DFT results

[DFT-r2SCAN] RhAl (Pm-3m), cleavage on the (100) plane, cut between atomic planes 1.49 Å apart, with Al outermost on one side and Rh on the other (remark: r2SCAN probably overstates the clean faces' magnetism): rigid decohesion energy at an opening of 0.15 Å = 0.160 J m⁻², rigid decohesion energy at an opening of 0.3 Å = 0.540 J m⁻², rigid decohesion energy at an opening of 0.45 Å = 1.007 J m⁻², rigid decohesion energy at an opening of 0.6 Å = 1.512 J m⁻², rigid decohesion energy at an opening of 0.66 Å = 1.717 J m⁻², rigid decohesion energy at an opening of 0.8 Å = 2.194 J m⁻²
[DFT-PBEsol] Co (P63/mmc), cleavage along a (0001) plane doped with Ti at Co sites, 4.78 Ti per nm² or 1 per 4 primitive cells of the plane, neutral cell, cut between atomic planes 1.98 Å apart: rigid decohesion energy at an opening of 0.25 Å = 0.395 J m⁻², rigid decohesion energy at an opening of 0.45 Å = 1.024 J m⁻², rigid decohesion energy at an opening of 0.56 Å = 1.406 J m⁻², rigid decohesion energy at an opening of 0.65 Å = 1.721 J m⁻², rigid decohesion energy at an opening of 0.9 Å = 2.543 J m⁻², rigid decohesion energy at an opening of 1.4 Å = 3.774 J m⁻²
[DFT-r2SCAN] Al (Fm-3m), cleavage through a sheet of Ag on Al sites in the (111) plane, 3.63 Ag per nm² or 1 per 4 primitive cells of the plane, neutral cell, cut between atomic planes 2.30 Å apart: ideal work of separation (rigid, fully separated) = 1.708 J m⁻²
[DFT-r2SCAN] Si (Fd-3m), cleavage through a sheet of interstitial H in the (111) plane, 1.95 H per nm² or 1 per 4 primitive cells of the plane, neutral cell, cut between atomic planes 2.36 Å apart (remark: may be of another magnetic state): rigid decohesion energy at an opening of 2.2 Å = 2.388 J m⁻², ideal work of separation (rigid, fully separated) = 2.494 J m⁻²
[DFT-r2SCAN] NiAl (Pm-3m), decohesion between adjacent (211) planes, cut between atomic planes 1.17 Å apart, with Ni and Al outermost on both sides: rigid decohesion energy at an opening of 1.4 Å = 3.153 J m⁻², rigid decohesion energy at an opening of 1.9 Å = 3.819 J m⁻², rigid decohesion energy at an opening of 2.6 Å = 4.300 J m⁻², rigid decohesion energy at an opening of 3.6 Å = 4.554 J m⁻², ideal work of separation (rigid, fully separated) = 4.643 J m⁻²
[DFT-r2SCAN] NbC (Fm-3m), decohesion between adjacent (110) planes, cut between atomic planes 1.58 Å apart, with Nb and C outermost on both sides (remark: r2SCAN probably overstates the clean faces' magnetism): rigid decohesion energy at an opening of 1.4 Å = 5.168 J m⁻², rigid decohesion energy at an opening of 1.9 Å = 6.169 J m⁻², rigid decohesion energy at an opening of 2.6 Å = 6.863 J m⁻², rigid decohesion energy at an opening of 3.6 Å = 7.226 J m⁻², ideal work of separation (rigid, fully separated) = 7.355 J m⁻²
[DFT-r2SCAN] La2O3 (P-3m1), decohesion between adjacent (0001) planes, A-type structure, cut between atomic planes 1.79 Å apart, with O outermost on both sides: rigid decohesion energy at an opening of 0.15 Å = 0.077 J m⁻², rigid decohesion energy at an opening of 0.3 Å = 0.246 J m⁻², rigid decohesion energy at an opening of 0.45 Å = 0.444 J m⁻², rigid decohesion energy at an opening of 0.6 Å = 0.640 J m⁻², rigid decohesion energy at an opening of 0.8 Å = 0.872 J m⁻², rigid decohesion energy at an opening of 1.05 Å = 1.102 J m⁻²
[DFT-r2SCAN] Ru (P63/mmc), cleavage on the (10-10) plane, cut between atomic planes 1.56 Å apart (remark: r2SCAN probably overstates the clean faces' magnetism): rigid decohesion energy at an opening of 1.05 Å = 3.727 J m⁻², rigid decohesion energy at an opening of 1.4 Å = 4.738 J m⁻², rigid decohesion energy at an opening of 1.9 Å = 5.622 J m⁻², rigid decohesion energy at an opening of 2.6 Å = 6.171 J m⁻², rigid decohesion energy at an opening of 3.6 Å = 6.433 J m⁻², ideal work of separation (rigid, fully separated) = 6.508 J m⁻²
[DFT-r2SCAN] Cu (Fm-3m), cleavage along a (111) plane doped with Se at Cu sites, 4.52 Se per nm² or 1 per 4 primitive cells of the plane, neutral cell, cut between atomic planes 2.06 Å apart: ideal work of separation (rigid, fully separated) = 1.993 J m⁻²
[DFT-r2SCAN] CoSi2 (Fm-3m), decohesion between adjacent (110) planes, fluorite-type structure, cut between atomic planes 1.88 Å apart, with Co and Si outermost on both sides: rigid decohesion energy at an opening of 1.05 Å = 2.589 J m⁻², rigid decohesion energy at an opening of 1.4 Å = 3.165 J m⁻², rigid decohesion energy at an opening of 1.9 Å = 3.579 J m⁻², rigid decohesion energy at an opening of 2.6 Å = 3.809 J m⁻², rigid decohesion energy at an opening of 3.6 Å = 3.914 J m⁻², ideal work of separation (rigid, fully separated) = 3.952 J m⁻²
[DFT-r2SCAN] MgO (Fm-3m), cleavage on the (311) plane, cut between atomic planes 0.63 Å apart, with O outermost on one side and Mg on the other (remark: may depend on the slab's thickness): ideal work of separation (rigid, fully separated) = 8.095 J m⁻²
[DFT-r2SCAN] TiC (Fm-3m), decohesion between adjacent (100) planes, cut between atomic planes 2.16 Å apart, with Ti and C outermost on both sides: rigid decohesion energy at an opening of 0.15 Å = 0.177 J m⁻², rigid decohesion energy at an opening of 0.3 Å = 0.567 J m⁻², rigid decohesion energy at an opening of 0.45 Å = 1.033 J m⁻², rigid decohesion energy at an opening of 0.6 Å = 1.499 J m⁻², rigid decohesion energy at an opening of 0.8 Å = 2.053 J m⁻², rigid decohesion energy at an opening of 1.05 Å = 2.599 J m⁻²